| Compound | Symmetry | Theory | Result |
|---|---|---|---|
| Ti2SF | P63/mmc | DFT (PBE) | density 4.42 g/cm³; energy above competing phases 527 meV/atom; cohesive energy 5.08 eV/atom; states at Fermi level 0.79 per eV per atom |
| BaOs2O6 | Amm2 | r2SCAN linear response | magnon bandwidth by linear response 386 meV; Curie-Weiss temperature by linear response -1030 K; magnon speed by linear response 162.1 km/s |